Computed values

crystal  symmetry  case  functional  remark  result
Y8CoIn3  P63mc, hexagonal  neutral Co antisite on the In site (Co_In), 24-site supercell, all Δμ = 0 relative to the elemental phases  PET-OMat-S (machine-learned potential)  -  ΔEf 1.23 eV
Pt5In2  Cccm  neutral In-on-Pt antisite (site 1 of 3), 28-atom cell  PBEsol  -  electronic density of states near the Fermi level (within about 0.4 eV) 0.451 states/eV per atom
Sc6IrAs2  P-62m, hexagonal  (10-10) facet, 19.0 Å slab  r²SCAN  -  specific surface energy 0.91 J/m²
CsGaSe2  C2/c  neutral Cs vacancy, 32-atom cell, from the pure elements  r2SCAN+D3(BJ)  -  ΔEf 4.24 eV
NbWO4  I41md  neutral W vacancy, 36-atom cell, from the pure elements  rev-vdW-DF2  doubtful: it includes the strain energy of another functional's geometry  ΔEf 1.27 eV
Mg2ScTiRh2Pt2  P-42m, tetragonal  -  PET-OMAD-S (machine-learned potential)  -  enthalpy of formation -0.84 eV atom⁻¹
Mg2CoWO6  R3  neutral W vacancy, 40-atom cell  HSE06  -  calculated widest gap in the density of states around EF 1.793 eV; calculated HOMO-LUMO energy gap ΔEHL 1.793 eV; net magnetic moment of the simulation cell (spin only) 12 Bohr magnetons; largest atomic spin magnetic moment 2.667 Bohr magnetons
Y3IrRhPtZn3  P3, trigonal  Ag atom occupying a Rh lattice site (Ag_Rh), 1 of 6 replaced  PBEsol  -  electronic density of states near the Fermi level (within about 0.4 eV) 0.558 states/eV per atom